First-principles data

compound  system  method  remark  transition level above valence band of amorphous InGaZnO4 (+5/+2) [eV]
substitutional N on an O site near the amorphous SiO2/amorphous InGaZnO4 interface  z = 2.5 Å into a-InGaZnO4 (z = 0 at interface 1), bonding neighbors: 1 Ga, 1 In, 1 Zn  r²SCAN  one site in one model; the glass itself may hold the carrier; includes a wider rearrangement of the stack; not converged with the cell's size; an unsure charge correction; its depth differs with its charge; the same calculation in HSE06 missed its lab check  0.78